DFT results

formula; case; theory; remark; result
bare W(110); "reaction Mo(NtBu)2(NMe2)2 → Mo(NtBu)2(NMe2)* + NMe2* (Mo(NtBu)2(NMe2)2 = bis(tert-butylimido)bis(dimethylamido)molybdenum) at a full inhibitor layer of aniline (bound by aniline → C6H6N* + ½ H2; 2.7 per nm²), 1.48 nm² cell"; r2SCAN+rVV10; -; "Bader atomic charge of the W atom taking part in the reaction, at the transition state 0.54 e; Bader atomic charge of the Mo atom taking part in the reaction, at the transition state 2.02 e; Bader atomic charge of the N atom taking part in the reaction, at the transition state -1.16 e"
bare Cu(111) surface; "tris(tert-butoxy)(hydroxy)silane adsorbed on a full inhibitor layer of butanethiol (bound by BuSH → C4H9S* + ½ H2; 6.1 per nm²), 1.48 nm² supercell, gas pressure 10 Pa"; transition-state theory on rev-vdW-DF2//r2SCAN+rVV10; "not checked against measurements; with estimated vibrations"; log10 of the fractional coverage of physisorbed or chemisorbed intact molecules in equilibrium with the gas at 250 °C, not counting reactions -11.6
amorphous WO₃ with an OH density of 4.1 nm⁻², as a model of native W oxide; (2,4-dimethylpentadienyl)(ethylcyclopentadienyl)ruthenium adsorbed, 1.46 nm² supercell, gas pressure 10 Pa; transition-state theory on rev-vdW-DF2//r2SCAN+rVV10; "not checked against measurements; one patch of a glass that a learned potential made"; log10 of the fractional coverage of physisorbed or chemisorbed intact molecules in equilibrium with the gas at 250 °C, not counting reactions -6.7
bare Mo(110) surface; "reaction [C6H17N2Si]* + Mo(CO)6 → [C6H17N2Si]Mo(CO)5* + CO at a full inhibitor layer of bis(dimethylamino)dimethylsilane (bound by SiMe2(NMe2)2 → SiC6H17N2* + ½ H2; 2.0 per nm²), 1.54 nm² supercell, gas pressure 10 Pa"; transition-state theory on rev-vdW-DF2//r2SCAN+rVV10; "not checked against measurements; an unconfirmed saddle; other bonds change too; with estimated vibrations"; lg(k/s⁻¹) for the reaction starting from the adsorbed state, 250 °C -9.8
TiN(111), with a full layer of O in the places of the next N, and H on one O in three; reaction O-H* + MoO2(acac)2 → O-MoO2(acac)* + Hacac (MoO2(acac)2 = bis(acetylacetonato)dioxomolybdenum), 1.62 nm² cell; r2SCAN+rVV10; "not checked against measurements; a structure isn't fully relaxed; other bonds change too"; "energy of the adsorbed products relative to the separated reactants -1.28 eV; byproduct desorption energy, E_des 1.02 eV"
dried a-SiO₂ with strained, exposed Si sites and 1.4 free OH/nm²; "tetrakis(dimethylamido)hafnium adsorbed on a full inhibitor layer of aniline (bound by aniline → C6H6N* + H*; 1.4 per nm²), cell footprint 1.45 nm²"; transition-state theory on rev-vdW-DF2//r2SCAN+rVV10; "not checked against measurements; one patch of a glass that a learned potential made; the slab has a lower form; with estimated vibrations"; "Arrhenius desorption activation energy of the intact molecule at 250 °C 1.51 eV; log10[k_des,mol (s⁻¹)] at 150 °C 4.3; log10[k_des,mol (s⁻¹)] at 250 °C 7.7; log10[k_des,mol (s⁻¹)] at 350 °C 10.1"
a-MoO₃ with 4.1 OH/nm² (Mo native oxide model); "MoO2Cl2 adsorbed on a full inhibitor layer of ethanol (bound by EtOH + OH* → C2H5O* + H2O; 3.4 per nm²), cell footprint 1.46 nm²"; transition-state theory on rev-vdW-DF2//r2SCAN+rVV10; "not checked against measurements; one patch of a glass that a learned potential made; with estimated vibrations"; log10[k_des,mol (s⁻¹)] at 250 °C 12.2
amorphous HfO2 with 6.7 OH per nm²; "reaction Hf(NMe2)4 → HfC8H24N4(H)* (in which the surface's O-H bond parts, with what it took from the surface in brackets; Hf(NMe2)4 = tetrakis(dimethylamido)hafnium) at a full inhibitor layer of butanoic acid (bound by nPrCOOH + OH* → C4H7O2* + H2O; 5.0 per nm²), less one molecule per cell,, 1.19 nm² cell, gas at 10 Pa"; transition-state theory on r2SCAN+rVV10; "not checked against measurements; one patch of a glass that a learned potential made; with estimated vibrations"; "log10 of the attempt frequency for reaction from the adsorbed state in s⁻¹ at 250 °C 9.9; lg(k/s⁻¹) for the reaction starting from the adsorbed state, 250 °C 0.2"
amorphous Al2O3 with 7.2 OH per nm²; "reaction O-H* + MoCl5 → O-MoCl4* + HCl at a full inhibitor layer of acetylacetone (enol) (bound by Hacac + OH* → C5H7O2* + H2O; 3.6 per nm²), less one molecule per cell,, 1.11 nm² cell, gas at 10 Pa"; transition-state theory on r2SCAN+rVV10; "not checked against measurements; a product has no bond to the surface, and might desorb; a surface atom is drawn up, over an unknown barrier; from a constrained structure, not a true saddle; one patch of a glass that a learned potential made; the slab has a lower form; the top may be a constrained point on the way into the layer; with estimated vibrations"; log10 kr (reverse reaction, kr in s⁻¹) at 400 °C 2.7
bare Ru(0001); "reaction C6H9* + H2 → BuCCH + H* at a full inhibitor layer of 1-hexyne (bound by BuCCH → C6H9* + ½ H2; 6.3 per nm²), 1.57 nm² cell, gas at 10 Pa"; transition-state theory on optB88-vdW//r2SCAN+rVV10; r2SCAN+rVV10 missed its lab check on layers' densities and losses; "−kB d ln k_des/d(1/T) of the gaseous product at 250 °C 1.50 eV; log10 of the rate coefficient for desorption of the gaseous product in s⁻¹ at 250 °C 6.5"
NH₂/H-terminated Si(100)-(2×1) (one of each per dimer, all NH₂ on the same side of the dimer row); methoxo(methyl)bis(methylcyclopentadienyl)hafnium adsorbed, cell footprint 1.18 nm²; r2SCAN+rVV10; crowded by its periodic images; d_min(O_molecule–H_surface) 1.98 Å
bare Co(0001) surface; reaction Mo(PhEt)2 → Mo(PhEt)* + PhEt* (Mo(PhEt)2 = bis(ethylbenzene)molybdenum), 1.47 nm² supercell, gas pressure 10 Pa; transition-state theory on r2SCAN+rVV10; "this method missed its lab check on sticking probabilities; a structure isn't fully relaxed; from a constrained structure, not a true saddle; with estimated vibrations"; log10 γ (γ = reaction probability per collision) at 250 °C 0.0